1. K₂RuONCl₅ (Pnma), neutral ruthenium monovacancy: r2SCAN+rVV10 change in total cell magnetization due to one vacancy 2 Bohr magnetons
2. Nb₂Ga₃ (Fdd2), neutral niobium monovacancy: r2SCAN meta-GGA change in total cell magnetization due to one vacancy 0.00 Bohr magnetons
3. ordered Mg₀.₁₂₅Cd₀.₈₇₅Te (F4̄3m), neutral cadmium monovacancy: r2SCAN+rVV10 change in total cell magnetization due to one vacancy 0.00 Bohr magnetons
4. BaAu5 (P6/mmm), neutral Au vacancy: r2SCAN meta-GGA change in total cell magnetization due to one vacancy 0.00 Bohr magnetons
5. La₄Ir₆O₁₉ (I23), neutral oxygen monovacancy: r2SCAN meta-GGA change in total cell magnetization due to one vacancy -2 Bohr magnetons
6. InSb₃Se₆ (P2₁/m), neutral indium monovacancy: r2SCAN meta-GGA change in total cell magnetization due to one vacancy 0.00 Bohr magnetons
7. β-Cu₂V₂O₇ (C2/c), neutral oxygen monovacancy: r2SCAN meta-GGA change in total cell magnetization due to one vacancy 2.02 Bohr magnetons
8. ZnBeTe₂ (I4̄2d), neutral zinc monovacancy: r2SCAN meta-GGA change in total cell magnetization due to one vacancy 0.00 Bohr magnetons
9. tetragonal Gd₂Mo₃O₁₂, neutral oxygen monovacancy: r2SCAN meta-GGA change in total cell magnetization due to one vacancy 0.00 Bohr magnetons
10. LiCoPO₄ (Cc), neutral oxygen monovacancy: r2SCAN+U change in total cell magnetization due to one vacancy 0.00 Bohr magnetons
11. TiMnFe₄ (P3̄m1), neutral manganese monovacancy: r2SCAN meta-GGA change in total cell magnetization due to one vacancy -2.12 Bohr magnetons
12. NiPtO₂ (R3̄m), neutral oxygen monovacancy: r2SCAN meta-GGA change in total cell magnetization due to one vacancy 0.14 Bohr magnetons
13. Ba3Nb2O2(PO4)4 (P-1), neutral Ba vacancy: r2SCAN meta-GGA change in total cell magnetization due to one vacancy 1.99 Bohr magnetons
14. VCr₂C₂ (Cmcm), neutral carbon monovacancy: r2SCAN meta-GGA change in total cell magnetization due to one vacancy 0.01 Bohr magnetons
15. ZnMnSi₂O₆ (P2₁/c), neutral oxygen monovacancy: r2SCAN+U change in total cell magnetization due to one vacancy 0.00 Bohr magnetons
16. InAsSe (Cmcm), neutral indium monovacancy: r2SCAN+rVV10 change in total cell magnetization due to one vacancy 0.00 Bohr magnetons
17. La3Zr5N8 (R-3m), neutral N vacancy: r2SCAN meta-GGA change in total cell magnetization due to one vacancy 0.00 Bohr magnetons
18. β-GaS (P63/mmc), neutral S vacancy: r2SCAN+rVV10 change in total cell magnetization due to one vacancy 0.00 Bohr magnetons
19. Cu₂CdSnTeS₃ (Cm), neutral copper monovacancy: r2SCAN meta-GGA change in total cell magnetization due to one vacancy 0.00 Bohr magnetons
20. CaAuAl (Pnma), neutral aluminum monovacancy: r2SCAN meta-GGA change in total cell magnetization due to one vacancy 0.00 Bohr magnetons
21. CaPdIn (P6̄2m), neutral calcium monovacancy: r2SCAN meta-GGA change in total cell magnetization due to one vacancy 0.00 Bohr magnetons
22. Ni₁₅O₁₆ (R3̄m), neutral oxygen monovacancy: r2SCAN meta-GGA change in total cell magnetization due to one vacancy 2 Bohr magnetons
23. Hf₂ZrC₃ (P3̄m1), neutral carbon monovacancy: r2SCAN meta-GGA change in total cell magnetization due to one vacancy 0.00 Bohr magnetons
24. kotoite-type Ni₃(BO₃)₂, neutral oxygen monovacancy: r2SCAN+U change in total cell magnetization due to one vacancy 2 Bohr magnetons
25. Cu₇Ag (Pmmm), neutral copper monovacancy: r2SCAN meta-GGA change in total cell magnetization due to one vacancy 0.00 Bohr magnetons
26. Ba₂TaO₄ (I4/mmm), neutral oxygen monovacancy: r2SCAN meta-GGA change in total cell magnetization due to one vacancy 0.00 Bohr magnetons
27. Ti₈ON₃ (C2/m), neutral nitrogen monovacancy: r2SCAN meta-GGA change in total cell magnetization due to one vacancy 0.00 Bohr magnetons
28. LiTmSiO₄ (Pnma), neutral oxygen monovacancy: r2SCAN meta-GGA (remark: 4f moments left out) change in total cell magnetization due to one vacancy 0.00 Bohr magnetons
29. Sr₂Hf₃O₈ (C2/m), neutral oxygen monovacancy: r2SCAN meta-GGA change in total cell magnetization due to one vacancy 0.00 Bohr magnetons
30. Mo2TcSe3 (P21/m), neutral Se vacancy: r2SCAN meta-GGA change in total cell magnetization due to one vacancy 0.00 Bohr magnetons
31. MnZr₂N₃ (Immm), neutral nitrogen monovacancy: r2SCAN meta-GGA change in total cell magnetization due to one vacancy 0.00 Bohr magnetons
32. Fe4Ni5 (I4/mmm), neutral Fe vacancy: r2SCAN meta-GGA change in total cell magnetization due to one vacancy -2.55 Bohr magnetons